Crystal  Symmetry  Theory  Valence spin splitting [meV]  Conduction spin splitting [meV]  Conduction spin splitting coefficient α [eV Å]
YBi$_{3}$Ti$_{3}$O$_{12}$  Pc, No. 7  r2SCAN+SOC  4  40  0.50